compound; space group; system; method; result
CHf4Mo4N7; Amm2; at 5 GPa; SevenNet-l3i5 (machine-learned potential); volume 11.1 Å³/atom
Al2LaO6Sc; Imm2; +4.5% biaxial strain in the (010) plane; DFT-PBEsol; "longest distance from Sc to its first shell of neighbours 2.289 Å; strain normal to the (010) plane -3.091 %"
Al2O6SnSr; R32; -; HSE06@PBE; computed band gap 2.07 eV
Na2SnMoO6; R-3; -; DFT-PBEsol; energy of formation -1.90 eV/atom